Computed values

formula, system, theory, remark, onset of the O K-edge absorption (where the cross-section reaches 0.25 Mb) [eV], centroid of the O K-edge absorption (over 528 to 548 eV) [eV], peak energy of the O K-edge absorption (1st of 3 peaks) [eV], peak energy of the O K-edge absorption (2nd of 3 peaks) [eV], peak energy of the O K-edge absorption (3rd of 3 peaks) [eV]
amorphous InGaZnO4 quenched at 3 K/ps, "O atom (neighbours Zn at 1.99 Å (which has 4 O), Zn at 2.00 Å (4 O), Ga at 2.06 Å (5 O), In at 2.25 Å (5 O); 2.3 Å from the defect) at an O vacancy (charge +2; the missing O was bonded to 1 In, 1 Ga and 2 Zn; nearest metals Zn at 1.8 Å, Zn at 1.8 Å, Ga at 2.7 Å, In at 3.0 Å and Zn at 3.0 Å), broadening width 1 eV, energies corrected to reproduce the experimental peak in ZnO", r2SCAN with a full core hole, such values missed their lab check; a learned potential made the glass; includes a lasting rearrangement of the glass, 531.81, 538.37, 533.6, 536.2, 540.6